| formula | case | functional | remark | energy of mixing from BiSb3Se4Te2 and BiSb3S4Te2 as such sheets [meV/atom] |
|---|---|---|---|---|
| BiSb3Se2S2Te2 | two-dimensional crystal | DFT (PBEsol) | doubtful: it includes the strain energy of another functional's geometry | 1.524 |